DFT results

We ran PBE+D3(BJ) on the (010) surface of GaB2N2As (Cm) (6.0 Å film) (remark: doubtful: it includes the strain energy of another functional's geometry) and found that its surface energy is 0.10 J/m^2.
When the (10-11) surface plane of icosahedral boron arsenide (B6As) (d_slab = 9.7 Å) is calculated with DFT-PBE (remark: doubtful: it includes the strain energy of another functional's geometry), the surface energy is 2.56 J/m^2.